Relaxed structures from a DFT study of Au on Ga's site at the As core of the Frank partial of vacancy type in GaAs (F-43m)

They can include metastable forms and reference structures, such as a clean host or a free molecule. Learned potentials proposed many of the starting structures, and made any amorphous part.

The defect in the dipole's cell (As308AuGa307, charge +2), relaxed in r2SCAN:
616
Lattice="21.3215 -21.2769 -1.8854 20.0624 21.2769 1.9412 0 0 16.0337" pbc="T T T"
As 23.968 -11.886 0.049
Ga 26.289 -11.059 0.027
As 26.286 -8.599 0.032
Ga 28.534 -7.635 0.005
As 33.067 -7.465 0.033
Ga 7.859 -6.635 0.037
As 28.504 -5.224 0.021
As 14.832 -4.928 0.045
Ga 24.006 -4.552 0.041
As 7.896 -4.17 0.023
Ga 30.548 -3.898 0.034
Ga 10.259 -3.609 -0.049
Ga 3.338 -2.964 0.025
As 24.102 -2.117 0.038
Ga 29.54 -1.706 0.035
Ga 26.367 -1.229 0.022
As 3.477 -0.484 0.037
Ga 12.561 -0.534 0.034
As 37.704 -0.357 0.047
As 19.1 -18.343 0.09
Ga 21.488 -17.584 0.091
As 21.584 -15.121 0.071
Ga 23.946 -14.351 0.056
Ga 16.948 -14.099 0.074
As 16.997 -11.63 0.066
Ga 19.347 -10.949 0.063
Ga 12.433 -10.395 0.074
As 19.373 -8.497 0.059
As 12.44 -7.938 0.083
Ga 21.698 -7.759 0.051
Ga 14.806 -7.367 0.052
Ga 35.27 -6.265 0.054
As 21.702 -5.312 0.051
Ga 17.185 -4.315 0.06
As 35.273 -3.739 0.051
Ga 37.632 -2.852 0.055
As 17.234 -1.895 0.08
Ga 19.556 -1.165 0.065
Au 11.291 4.244 0.408
As 12.585 1.873 0.866
Ga 9.505 7.481 1.786
Ga 7.412 3.528 1.925
As 7.384 6.124 1.931
As 9.552 9.97 1.86
Ga 11.681 11.316 1.915
Ga 27.475 -14.318 2.02
As 27.479 -11.812 2.035
Ga 29.694 -10.657 1.999
As 29.761 -8.188 2.024
Ga 25.148 -7.782 2.039
As 8.956 -7.558 2.049
Ga 31.885 -6.801 2.041
As 25.144 -5.329 2.042
Ga 27.403 -4.404 2.026
As 31.881 -4.28 2.039
Ga 13.709 -4.047 2.029
As 4.484 -3.847 2.028
Ga 6.867 -3.182 2.034
Ga 34.051 -2.937 2.047
As 27.725 -1.971 2.029
As 13.661 -1.625 2.014
Ga 22.998 -1.252 2.046
As 7.128 -0.689 2.026
As 34.065 -0.308 2.04
Ga 4.787 0.304 2.019
Ga 38.943 0.454 2.05
Ga 31.878 0.988 2.029
As 22.994 1.176 2.042
Ga 25.303 1.948 2.03
As 4.972 2.8 2.005
As 32.159 3.473 2.02
Ga 34.544 4.03 2.022
As 25.313 4.357 2.022
As 18.549 4.536 2.043
Ga 27.658 4.926 2.018
Ga 20.841 5.309 2.026
As 34.653 6.52 2.011
As 27.731 7.362 2.003
As 14.122 7.695 1.972
As 20.857 7.747 1.998
Ga 30.112 7.867 2.005
Ga 23.172 8.484 1.997
Ga 16.369 8.603 1.983
As 30.125 10.326 1.996
As 23.191 10.925 1.982
As 16.318 11.039 1.963
Ga 25.53 11.607 1.986
Ga 18.622 11.875 1.969
As 25.557 14.052 1.974
As 18.634 14.327 1.958
Ga 20.972 15.105 1.965
As 21.031 17.562 1.956
As 22.675 -18.41 2.099
Ga 17.935 -17.49 2.092
As 25.126 -15.158 2.063
As 18.063 -15.009 2.078
Ga 20.426 -14.281 2.075
As 20.477 -11.816 2.066
As 13.546 -11.33 2.067
Ga 22.816 -11.055 2.055
Ga 15.9 -10.708 2.069
As 22.837 -8.595 2.052
As 15.915 -8.252 2.064
Ga 18.268 -7.617 2.063
Ga 11.306 -6.948 2.055
As 18.286 -5.178 2.064
As 11.311 -4.46 2.053
Ga 20.606 -4.454 2.056
As 20.685 -2.017 2.057
Ga 16.064 -1.046 2.058
As 16.233 1.345 2.074
Ga 18.515 2.108 2.056
Ga 14.036 5.316 2.228
As 11.631 4.87 2.82
As 12.71 1.597 3.39
As 10.848 7.002 3.747
Ga 12.92 8.342 3.947
As 12.896 10.757 3.942
As 17.495 17.601 3.949
As 19.958 20.875 3.946
Ga 26.28 -11.059 4.042
As 26.281 -8.597 4.046
As 12.443 -7.925 4.036
Ga 28.515 -7.607 4.025
As 28.494 -5.205 4.036
Ga 24.012 -4.556 4.05
Ga 30.548 -3.897 4.042
Ga 3.339 -2.963 4.025
As 17.23 -1.887 4.047
Ga 29.536 -1.706 4.016
Ga 19.554 -1.161 4.046
Ga 26.37 -1.239 4.047
As 3.481 -0.481 3.999
Ga 1.148 0.395 3.994
As 30.537 0.489 4.037
Ga 35.357 0.515 4.036
As 26.405 1.143 4.043
Ga 21.864 2.019 4.044
Ga 15.042 2.138 4.024
As 8.528 2.601 4.039
As 35.616 3.047 4.031
Ga 3.749 3.64 3.982
As 28.744 4.114 4.04
As 21.927 4.453 4.037
Ga 31.132 4.476 4.036
Ga 24.235 5.193 4.04
As 31.215 6.938 4.015
Ga 33.581 7.483 4.017
As 24.282 7.624 4.001
As 17.463 7.789 4.005
Ga 26.623 8.279 3.986
Ga 19.757 8.595 4.007
As 26.646 10.714 3.984
As 19.755 11.039 3.981
Ga 29.021 11.258 3.996
Ga 15.141 11.792 3.963
Ga 22.08 11.799 3.984
As 15.147 14.262 3.95
As 22.113 14.252 3.972
Ga 24.464 14.964 3.98
Ga 17.465 15.136 3.959
Ga 19.862 18.4 3.956
As 19.102 -18.342 4.1
Ga 21.49 -17.585 4.102
As 21.583 -15.121 4.083
Ga 23.942 -14.351 4.071
Ga 16.948 -14.103 4.08
As 23.963 -11.886 4.062
As 16.999 -11.634 4.071
Ga 19.349 -10.95 4.07
Ga 12.441 -10.383 4.054
As 19.375 -8.498 4.066
Ga 21.703 -7.762 4.059
As 33.065 -7.456 4.054
Ga 14.806 -7.341 4.063
Ga 7.855 -6.634 4.056
Ga 35.269 -6.258 4.064
As 21.706 -5.315 4.059
As 14.819 -4.893 4.056
Ga 17.18 -4.31 4.063
As 7.89 -4.166 4.059
As 35.272 -3.734 4.053
Ga 37.631 -2.849 4.063
As 24.103 -2.121 4.053
Ga 12.664 -0.73 4.085
As 37.702 -0.353 4.052
Ga 8.216 0.104 4.133
As 19.56 1.27 4.081
As 15.236 4.517 4.139
Ga 17.49 5.36 4.067
Ga 10.255 -3.633 4.162
Ga 10.967 3.093 4.347
As 10.331 -1.213 4.792
Ga 28.619 1.822 4.797
Ga 9.531 7.369 5.835
As 7.346 6.145 5.909
As 9.585 9.901 5.853
Ga 11.676 11.326 5.945
As 27.485 -11.813 6.044
Ga 29.704 -10.664 5.98
As 29.766 -8.191 6.017
As 4.458 -3.851 6.036
As 27.744 -1.976 6.048
As 34.125 -0.336 6.049
Ga 4.65 0.335 6.024
Ga 31.935 0.866 6.039
As 22.945 1.165 6.047
Ga 25.228 1.908 6.034
As 4.94 2.817 5.997
As 32.156 3.409 6.028
Ga 7.36 3.595 6.013
Ga 34.529 4.021 6.033
As 25.354 4.339 6.025
Ga 27.684 5.059 6.021
As 34.651 6.512 6.024
As 14.008 7.531 5.961
As 27.719 7.46 6.01
As 20.875 7.738 6.006
Ga 30.117 7.885 6.012
Ga 16.266 8.523 5.995
Ga 23.185 8.486 6.005
As 30.134 10.342 6.003
As 23.195 10.925 5.99
As 16.286 10.985 5.971
Ga 25.538 11.589 5.994
Ga 18.596 11.847 5.98
As 25.559 14.04 5.987
As 18.623 14.308 5.966
Ga 20.964 15.097 5.972
As 21.031 17.557 5.961
As 22.681 -18.408 6.112
Ga 17.934 -17.488 6.1
As 25.133 -15.155 6.078
As 18.062 -15.006 6.088
Ga 20.425 -14.279 6.086
Ga 27.489 -14.32 6.056
As 20.478 -11.813 6.077
As 13.535 -11.309 6.073
Ga 22.816 -11.053 6.069
Ga 15.898 -10.716 6.071
As 22.837 -8.593 6.065
As 15.912 -8.264 6.061
Ga 25.15 -7.782 6.055
As 8.971 -7.57 6.056
Ga 18.264 -7.621 6.068
Ga 11.356 -7.082 6.068
Ga 31.879 -6.783 6.052
As 25.146 -5.329 6.057
As 18.277 -5.183 6.066
As 11.4 -4.653 6.069
Ga 20.598 -4.46 6.06
Ga 27.408 -4.408 6.051
As 31.878 -4.263 6.052
Ga 13.732 -3.986 6.07
Ga 6.823 -3.167 6.058
Ga 34.066 -2.947 6.057
As 20.652 -2.024 6.061
As 13.839 -1.535 6.085
Ga 22.971 -1.263 6.052
Ga 16.197 -1.028 6.076
As 6.91 -0.639 6.079
Ga 38.95 0.454 6.058
As 16.065 1.376 6.12
Ga 18.399 2.114 6.074
As 18.546 4.538 6.088
Ga 13.932 5.081 6.105
Ga 20.843 5.296 6.051
As 12.112 3.443 6.458
As 10.371 -1.18 7.325
Ga 28.62 1.824 7.27
As 10.698 6.885 7.866
As 12.874 10.671 7.946
Ga 28.541 -7.645 8.049
As 7.906 -4.17 8.04
Ga 10.267 -3.609 7.971
Ga 3.342 -2.957 8.041
Ga 26.364 -1.232 8.038
Ga 8.319 0.211 7.955
Ga 1.147 0.397 8.031
As 30.535 0.49 8.039
As 26.404 1.15 8.03
As 8.576 2.83 8.044
As 35.616 3.045 8.038
Ga 3.757 3.646 8.002
As 28.742 4.121 8.01
As 21.949 4.447 8.046
Ga 31.133 4.477 8.016
Ga 24.251 5.191 8.016
As 31.215 6.94 8.015
Ga 33.579 7.497 8.021
As 24.283 7.622 8.014
As 17.464 7.788 7.993
Ga 12.835 8.211 7.951
Ga 26.624 8.276 8.031
Ga 19.759 8.591 7.998
As 26.644 10.71 8.009
As 19.755 11.035 7.985
Ga 29.017 11.251 8.006
Ga 15.112 11.762 7.964
Ga 22.079 11.797 7.99
As 15.136 14.246 7.956
As 22.108 14.249 7.979
Ga 24.456 14.96 7.983
Ga 17.458 15.129 7.966
As 17.495 17.599 7.956
Ga 19.867 18.402 7.963
As 19.98 20.879 7.954
As 19.099 -18.342 8.106
Ga 21.486 -17.582 8.109
As 21.585 -15.119 8.091
Ga 23.946 -14.347 8.085
Ga 16.949 -14.096 8.091
As 23.971 -11.884 8.073
As 16.997 -11.626 8.081
Ga 26.294 -11.061 8.061
Ga 19.348 -10.947 8.079
Ga 12.435 -10.397 8.09
As 26.29 -8.601 8.059
As 19.37 -8.494 8.075
As 12.44 -7.938 8.098
Ga 21.698 -7.759 8.067
As 33.063 -7.456 8.058
Ga 14.81 -7.373 8.064
Ga 7.862 -6.637 8.054
Ga 35.268 -6.262 8.073
As 21.698 -5.311 8.067
As 28.507 -5.231 8.053
As 14.829 -4.934 8.057
Ga 24.004 -4.553 8.057
Ga 17.184 -4.322 8.076
Ga 30.548 -3.899 8.063
As 35.272 -3.736 8.069
Ga 37.631 -2.852 8.072
As 24.097 -2.117 8.055
As 17.232 -1.902 8.098
Ga 29.536 -1.707 8.059
Ga 19.554 -1.172 8.08
Ga 12.697 -0.59 8.061
As 3.482 -0.474 8.052
As 37.701 -0.356 8.063
Ga 35.357 0.514 8.062
As 19.57 1.259 8.051
Ga 21.871 2.013 8.055
As 15.145 4.527 8.137
Ga 17.418 5.361 8.087
Ga 14.986 2.122 8.224
Ga 10.697 4.397 8.182
As 12.622 1.749 8.797
Ga 9.463 7.562 9.83
As 9.531 10.018 9.91
Ga 11.679 11.33 9.939
Ga 27.399 -4.401 10.047
As 4.494 -3.837 10.042
Ga 6.88 -3.169 10.041
As 27.721 -1.968 10.049
As 7.155 -0.658 10.024
Ga 4.795 0.312 10.029
Ga 31.878 0.988 10.046
Ga 25.303 1.948 10.046
As 4.952 2.812 10.023
As 32.159 3.474 10.037
Ga 7.355 3.596 10.034
Ga 34.544 4.031 10.039
As 25.316 4.358 10.042
Ga 27.662 4.925 10.036
Ga 20.854 5.307 10.043
As 7.356 6.172 9.965
As 34.653 6.521 10.028
As 27.733 7.362 10.02
As 14.102 7.664 9.95
As 20.862 7.745 10.013
Ga 30.115 7.864 10.022
Ga 23.175 8.485 10.013
Ga 16.349 8.592 9.987
As 30.127 10.324 10.012
As 23.193 10.926 9.998
As 16.31 11.031 9.973
Ga 25.533 11.608 10.002
Ga 18.616 11.871 9.984
As 25.56 14.054 9.99
As 18.633 14.324 9.973
Ga 20.973 15.106 9.981
As 21.034 17.564 9.972
As 22.668 -18.412 10.116
Ga 17.935 -17.49 10.109
As 25.127 -15.161 10.093
As 18.062 -15.008 10.096
Ga 20.425 -14.28 10.095
Ga 27.48 -14.324 10.084
As 20.475 -11.815 10.084
As 27.483 -11.818 10.075
As 13.545 -11.33 10.084
Ga 22.814 -11.054 10.076
Ga 15.9 -10.707 10.086
Ga 29.711 -10.691 10.081
As 22.833 -8.594 10.071
As 15.912 -8.25 10.083
As 29.77 -8.212 10.073
Ga 25.145 -7.781 10.06
As 8.957 -7.564 10.065
Ga 18.266 -7.617 10.081
Ga 11.306 -6.952 10.073
Ga 31.886 -6.81 10.074
As 25.141 -5.328 10.061
As 18.28 -5.177 10.085
As 11.315 -4.466 10.075
Ga 20.602 -4.454 10.074
As 31.884 -4.287 10.064
Ga 13.722 -4.092 10.066
Ga 34.052 -2.939 10.067
As 20.678 -2.016 10.078
As 13.681 -1.691 10.068
Ga 22.992 -1.252 10.064
Ga 16.068 -1.069 10.091
As 34.064 -0.309 10.058
Ga 38.94 0.454 10.065
As 22.993 1.176 10.061
As 16.259 1.322 10.114
Ga 18.529 2.096 10.079
As 18.567 4.525 10.061
Ga 14.014 5.271 10.152
As 11.583 4.758 10.545
As 12.733 1.532 11.377
As 10.868 6.87 11.691
Ga 12.908 8.286 11.934
As 12.89 10.717 11.949
Ga 3.338 -2.965 12.037
Ga 29.536 -1.704 12.038
As 3.474 -0.485 12.002
Ga 1.143 0.393 12.005
Ga 15.028 2.13 12.039
As 35.616 3.047 12.048
Ga 3.739 3.638 12.016
As 31.215 6.938 12.032
Ga 33.582 7.482 12.035
As 24.282 7.624 12.019
As 17.459 7.789 12.006
Ga 26.623 8.279 12.003
Ga 19.754 8.595 12.016
As 26.646 10.713 12
As 19.755 11.04 11.994
Ga 29.022 11.253 12.013
Ga 15.132 11.776 11.974
Ga 22.081 11.801 11.999
As 15.144 14.251 11.964
As 22.117 14.255 11.987
Ga 24.469 14.969 11.996
Ga 17.462 15.13 11.974
As 17.493 17.598 11.964
Ga 19.86 18.398 11.97
As 19.953 20.874 11.959
As 19.101 -18.344 12.117
Ga 21.489 -17.588 12.122
As 21.582 -15.124 12.102
Ga 23.942 -14.356 12.097
Ga 16.947 -14.103 12.098
As 23.959 -11.889 12.082
As 16.997 -11.633 12.089
Ga 26.275 -11.059 12.069
Ga 19.346 -10.95 12.088
Ga 12.44 -10.385 12.073
As 26.277 -8.597 12.067
As 19.371 -8.497 12.084
As 12.442 -7.927 12.055
Ga 21.698 -7.76 12.076
Ga 28.51 -7.604 12.051
As 33.075 -7.489 12.072
Ga 14.807 -7.351 12.094
Ga 7.853 -6.638 12.068
Ga 35.271 -6.271 12.08
As 21.702 -5.313 12.077
As 28.491 -5.203 12.056
As 14.819 -4.905 12.1
Ga 24.006 -4.553 12.067
Ga 17.178 -4.312 12.092
As 7.887 -4.172 12.067
Ga 30.546 -3.895 12.061
As 35.273 -3.742 12.069
Ga 37.631 -2.852 12.079
As 24.1 -2.118 12.07
As 17.226 -1.89 12.086
Ga 19.55 -1.163 12.074
Ga 26.365 -1.234 12.065
Ga 12.679 -0.75 12.131
As 37.702 -0.356 12.068
As 30.537 0.491 12.055
Ga 35.357 0.514 12.053
As 26.405 1.148 12.06
As 19.566 1.269 12.109
Ga 21.869 2.019 12.067
As 8.513 2.596 12.059
As 28.745 4.117 12.06
As 15.216 4.519 12.094
As 21.927 4.453 12.06
Ga 31.134 4.476 12.054
Ga 24.235 5.193 12.06
Ga 17.472 5.36 12.057
Ga 10.251 -3.634 12.181
Ga 8.218 0.096 12.151
Ga 10.964 3.091 12.211
As 10.326 -1.216 12.815
Ga 28.621 1.824 12.815
As 7.371 6.071 13.946
Ga 9.626 7.155 13.865
As 9.639 9.769 13.901
Ga 29.72 -10.701 13.977
As 29.773 -8.217 14.023
Ga 4.63 0.319 14.032
As 4.933 2.794 14.01
As 32.157 3.41 14.046
As 25.353 4.341 14.045
Ga 27.684 5.061 14.04
As 34.65 6.512 14.042
As 14.025 7.546 13.958
As 27.718 7.461 14.027
As 20.868 7.739 14.019
Ga 30.117 7.885 14.03
Ga 16.277 8.532 14
Ga 23.18 8.484 14.02
As 30.133 10.341 14.021
As 23.192 10.923 14.006
As 16.291 10.989 13.982
Ga 11.684 11.278 13.962
Ga 25.535 11.587 14.01
Ga 18.599 11.85 13.994
As 25.557 14.037 14.002
As 18.624 14.309 13.981
Ga 20.965 15.097 13.987
As 21.03 17.556 13.975
As 22.683 -18.412 14.13
Ga 17.934 -17.49 14.117
As 25.147 -15.167 14.094
As 18.059 -15.008 14.105
Ga 20.421 -14.281 14.102
Ga 27.514 -14.34 14.071
As 20.473 -11.815 14.093
As 27.492 -11.828 14.057
As 13.535 -11.309 14.092
Ga 22.81 -11.052 14.084
Ga 15.897 -10.719 14.092
As 22.832 -8.592 14.081
As 15.913 -8.269 14.087
Ga 25.142 -7.777 14.069
As 8.968 -7.569 14.073
Ga 18.263 -7.623 14.089
Ga 11.353 -7.082 14.087
Ga 31.883 -6.799 14.059
As 25.142 -5.324 14.071
As 18.28 -5.185 14.09
As 11.396 -4.654 14.088
Ga 20.599 -4.459 14.081
Ga 27.4 -4.395 14.062
As 31.882 -4.277 14.063
Ga 13.723 -3.972 14.107
As 4.446 -3.864 14.051
Ga 6.807 -3.189 14.062
Ga 34.067 -2.953 14.072
As 20.655 -2.024 14.083
As 27.742 -1.966 14.061
As 13.82 -1.515 14.15
Ga 22.972 -1.261 14.072
Ga 16.181 -1.007 14.107
As 6.873 -0.681 14.062
As 34.125 -0.339 14.065
Ga 38.951 0.451 14.074
Ga 31.937 0.867 14.056
As 22.948 1.166 14.069
As 16.053 1.399 14.146
Ga 25.23 1.91 14.054
Ga 18.394 2.121 14.093
Ga 7.375 3.508 14.101
Ga 34.53 4.021 14.051
As 18.517 4.547 14.095
Ga 13.935 5.102 14.062
Ga 20.822 5.298 14.065
As 12.177 3.424 14.256
As 10.281 -1.178 15.343
Ga 28.621 1.826 15.288
As 10.853 6.686 15.93
Ga 8.183 0.22 15.965
Ga 1.147 0.393 16.048
As 26.407 1.151 16.049
As 8.661 2.677 16.03
Ga 3.766 3.629 16.021
As 28.742 4.123 16.028
Ga 31.133 4.478 16.034
Ga 24.241 5.192 16.032
As 31.214 6.94 16.034
Ga 33.577 7.497 16.039
As 24.278 7.622 16.03
As 17.461 7.797 16.009
Ga 12.879 8.18 15.981
Ga 26.619 8.276 16.048
Ga 19.756 8.593 16.014
As 12.889 10.646 15.965
As 26.641 10.709 16.026
As 19.753 11.036 16.001
Ga 29.014 11.252 16.024
Ga 15.12 11.755 15.982
Ga 22.077 11.794 16.007
As 15.14 14.239 15.973
As 22.103 14.244 15.996
Ga 24.45 14.951 16
Ga 17.46 15.127 15.982
As 17.495 17.597 15.972
Ga 19.867 18.401 15.979
As 19.981 20.877 15.969
As 30.535 0.491 16.055
Ga 35.358 0.513 16.078
As 19.565 1.266 16.069
Ga 21.868 2.017 16.073
As 35.616 3.044 16.055
As 21.935 4.451 16.06
Ga 17.393 5.371 16.102
Ga 14.966 2.207 16.227
As 15.095 4.597 16.166
